Simulation summary

| Compound | Case | Theory | Remark | Result |
|---|---|---|---|---|
| Mo-for-Ni substitution at the coincidence-site-lattice interface of NiAl(110) with O-terminated α-quartz SiO$_2$(0001) | areal solute density 1/1.74 nm⁻², commensurate 15:8 surface cells, θ = 30°, ε(SiO$_2$) = 2.9%, 0.8% | DFT (r2SCAN) | not checked against measurements; an idealized interface, with no sites tried inside the SiO2; the partner has distorted; the conductor would break within itself first; the fracture surfaces are metastable; the bare oxygen-rich face may have a lower form | free-surface segregation energy from a substitutional site in bulk NiAl (negative if bound) (solute on the NiAl fracture surface) -0.98 eV |
| Si substituting for Ni at the coincidence interface of NiAl(110) with Si-terminated 3C-SiC(111) | areal solute density 1/1.16 nm⁻², commensurate 10:14 surface cells, θ = 10.9°, ε(SiC) = 1.4%, -0.6% | DFT (r2SCAN) | not checked against measurements; an idealized interface, with no sites tried inside the SiC; includes a transfer of charge that parted faces wouldn't have | free-surface segregation energy from a substitutional site in bulk NiAl (negative if bound) (solute on the SiC fracture surface) -2.14 eV |